DFT results

orthorhombic Au1 Ni2 Pt1 in Pmmm, No. 47
functional: r2SCAN meta-GGA
mean Bader charge (Ni): 0.39 e
mean Bader charge (Pt): -0.45 e
mean Bader charge (Au): -0.33 e

orthorhombic Ag1 Rb1 Te1 in Pmma, No. 51
functional: r²SCAN+rVV10
mean Bader charge (Rb): 0.79 e
mean Bader charge (Ag): -0.05 e
mean Bader charge (Te): -0.74 e